Calculated properties

1. HSe2Y (P21/m), sheet, 1 layer: LDA valence band maximum below the vacuum level 6.09 eV
2. Sc3Fe2Co7 (R-3m), Os substituting for Fe, 1 in 6: r2SCAN (remark: doubtful: it includes the strain energy of another functional's geometry) energy of substitution 0.54 eV
3. CuGa6Pd5 (C2/m), neutral V_Ga (8-fold site), 36-atom cell: r2SCAN (remark: doubtful: the average over energy may be far from the value at the Fermi level itself, and can even change the other way) density of states N(E) averaged over approximately EF ± 0.4 eV 0.284 states/eV per atom
4. CGeHfZr (P-6m2): r2SCAN+SOC density of states N(E) averaged over approximately EF ± 0.4 eV 0.356 states/eV per atom
5. MgRh4Zr3 (11-20) surface (R-3m), 6.8 Å film: HSE03 (remark: doubtful: it includes the strain energy of another functional's geometry) E_surf 1.58 J m-2
6. Ac2CsF7 (100) surface (Cmmm), 11.6 Å film: HSE06 mean nearest-neighbour distance 2.490 Å, geometric slab thickness excluding atomic radii 10.75 Å, shortest interatomic distance d_min 2.326 Å
7. post-titanite CaGe2O5: PBEsol effective mass of electrons 0.31 m_0
8. I5KSn2 (Fmmm): AM05 (remark: doubtful: the cell's symmetry or starting geometry may have kept it from a lower structure) computed maximum gap around the Fermi energy 1.409 eV, computed occupied-unoccupied gap 1.409 eV
9. BrCa5Cl9H5 (P1), close pair: r2SCAN (remark: doubtful: it includes the strain energy of another functional's geometry) energy of the pair relative to the two isolated defects -0.001 eV
10. F6PdRu (R-3): SevenNet-l3i5 (machine-learned potential) formation energy per atom -1.55 eV/atom
11. elemental selenium (P212121), neutral V_Se (site 2 of 4), 32-atom cell, from the pure elements: r2SCAN+D3(BJ) formation energy E_f 0.18 eV
12. Ba2O6SbSc (Fm-3m), Sn_Sb, 1 in 4: optB86b-vdW (remark: doubtful: it includes the strain energy of another functional's geometry) energy of substitution 1.30 eV
13. Co2CrFe (P4/mmm), neutral V_Co, 32-atom cell, from the pure elements: PBEsol (remark: doubtful) formation energy E_f 2.35 eV
14. NbSiY (P4/nmm), Sc_Nb, 1 in 8: r2SCAN a-axis length 4.046 Å, c-axis lattice parameter 7.723 Å, doped-site bond distance d_avg, averaged over the 8 nearest neighbours 2.858 Å, change in cell volume per atom 1.079 %
15. KLi2RbSe2 (P4mm), neutral V_K, 48-atom cell, from the pure elements: AM05 (remark: doubtful: it includes the strain energy of another functional's geometry) formation energy E_f 2.41 eV
16. ScSe2, sheet: HSE06 computed maximum gap around the Fermi energy 2.636 eV, computed occupied-unoccupied gap 2.636 eV
17. Cd3MgSTe3 (P3m1): r2SCAN computed maximum gap around the Fermi energy 1.323 eV, computed occupied-unoccupied gap 1.323 eV
18. stannite CdCu2SiTe4, Bi_Te, 1 in 16: r2SCAN energy of substitution 1.36 eV
19. B1 scandium monosulphide, Hf_Sc, 1 in 16: HSE06 density of states N(E) averaged over approximately EF ± 0.4 eV 0.445 states/eV per atom
20. Cd3HgS2Se2 (R3m): Stillinger-Weber (force field) (remark: without LO-TO splitting) highest phonon wavenumber at q = 0 (without LO–TO splitting) 357 cm⁻¹
21. Al4As6GaIn (P3m1): LDA computed maximum gap around the Fermi energy 0.444 eV, computed occupied-unoccupied gap 0.444 eV
22. chalcopyrite silver indium diselenide: HSE06 formation energy per atom -0.56 eV/atom [experiment: formation enthalpy = -241.8 kJ/mol]
23. lanthanum orthotantalate (101) surface (I41/a), 14.6 Å film: PBEsol computed direct band gap 4.164 eV
24. CoNi2Pt (100) surface (I4/mmm), 3.6 Å film: PET-OMat-S (machine-learned potential) E_surf 2.18 J m-2